Calculated properties

Calculations on the band of the C-C stretch of CH3 bonded to C (mixed with the N-C stretch of CH3 bonded to N; 2 modes per cell) at the reacting site after the step N-H* + Hf(NEtMe)4 → N-Hf(NEtMe)3* + HNEtMe on (101) surface of α-cristobalite SiO$_2$ with 4.9 NH$_2$ groups per nm² (cell area 1.6 nm²) with PBEsol (remark: one of several forms of this termination; the product may have lower forms) yield a ⟨d⟩ of the stretching bonds of 1.518 Å.
With PBEsol, we obtain for the band of the symmetric B-Cl stretch of Cl bonded to B (mixed with the motion of the slab's own bonds; Si-B stretch of B bonded to two Cl and Si; one mode per cell) at the reacting site after the step BCl3(g) → BCl2* + Cl* (at the two atoms of one dimer (bare Si and bare Si)) on Si(001)-2×1 with adsorbed H on all spectator sites (cell area 2.4 nm²) (remark: the product may have lower forms) a ⟨d⟩ of the stretching bonds of 1.746 Å.